Simulation summary

According to DD-r²SCAN, the Ge_{Si}-V_{N} complex in β-Si3N4 in P63/m, No. 176 (3-coordinate N site, mean N–Si bond length 1.74 Å, spin-only moments 0 μB (charge -1) and 1 μB (charge -2), charge -1 in a higher-lying local minimum) (remark: such values missed their lab check) has a PL FWHM (0 K, hole capture, initial charge -2) of 0.59 eV.
According to HISS, the N_{O}-H_{i} complex in monoclinic HfO2 (3-coordinate O site, mean O–Hf bond length 2.08 Å, spin-only moments 1 μB (charge +3) and 0 μB (charge +2), charge +2 in a higher-lying local minimum) (remark: one charge is never the lowest (negative U); it has rearranged away from the named sites; the pair isn't bound at some charges; the host also self-traps holes; such values missed their lab check) has a PL FWHM (0 K, hole capture, initial charge +2) of 0.59 eV.
At the r²SCAN level, Pt on Si's site next to interstitial Na in diamond cubic Si in Fd-3m (net spin 0 μB at charge +1 and 1 μB at charge 0) (remark: the spin is unsure; such values missed their lab check) shows a luminescence band width at 0 K for capture of an electron by the defect with charge +1 of 0.10 eV.
At the r²SCAN level, the Cd_{Ga}-Si_{Ga} complex in wurtzite GaN (net magnetization 1 μB (q = +1), 0 μB (q = 0)) (remark: one charge would lose its carrier to a band; depends on the cell's size; such values missed their lab check) shows a luminescence band width at 0 K for capture of an electron by the defect with charge +1 of 0.30 eV.
At the DD-r²SCAN level, Au_{i} in 4H-SiC in P63mc, No. 186 (total magnetization (μB): 1 for q = 0, 0 for q = -1, metastable minimum for q = 0) (remark: one charge is never the lowest (negative U); such values missed their lab check) shows a luminescence band width at 0 K for capture of an electron by the defect with charge 0 of 0.35 eV and a PL FWHM (0 K, hole capture, initial charge -1) of 0.37 eV.